formula, symmetry, case, method, γ_surf [J/m^2]
Ti2CaN3(01-11) surface, P-3m1, -, r2SCAN meta-GGA, 1.4
CuCeRbTe4(111) surface, P4/nmm, -, r2SCAN+rVV10, 0.5
Mn4Dy3CaSi4(001) surface, P4mm, -, r2SCAN meta-GGA, 0.7
Cu3In3O8, C2/m, (100) surface, r2SCAN meta-GGA, 1.1